DFT results

Task: estimate the DFT-PBEsol result for the (11$\bar{2}$0) facet of MoRu (P$\bar{6}$m2) (6.8 Å film).
Answer: average nearest-neighbour interatomic distance 2.580 Å, z$_{max}$ − z$_{min}$ of the slab's atomic positions 5.293 Å and shortest nearest-neighbor distance 2.554 Å

Task: estimate the DFT-PBEsol result for the (100) facet of Ru$_2$PSb (Pmn2$_1$) (7.9 Å film) (remark: doubtful: it includes the strain energy of another functional's geometry).
Answer: specific surface energy 1.39 J/m²

Task: estimate the DFT-PBE result for TiWN (P3m1).
Answer: lowest ω$_{opt}$(Γ) (< 0 if imaginary) 163.4 cm-1

Q: What does DFT (r2SCAN) give for the (11$\bar{2}$0) facet of CdSnAs$_2$ (R$\bar{3}$m) (8.0 Å film)?
A: The specific surface energy is 0.52 J/m².